First-principles data

SrCa2Zn2Si2 (#166); PBEsol; DOS near E_F (about ±0.4 eV) 0.474 states/eV per atom
Ti3Pt (Pm-3n), Ir substituting for Ti, 1 in 24; r2SCAN+SOC; DOS near E_F (about ±0.4 eV) 1.014 states/eV per atom
InGaAs2 (#166), thallium substituting for gallium, 1 in 7; r2SCAN; DOS near E_F (about ±0.4 eV) 0.481 states/eV per atom
Mg2Pt6B (P4/mmm), neutral Mg vacancy, 36-atom cell; r2SCAN; DOS near E_F (about ±0.4 eV) 0.567 states/eV per atom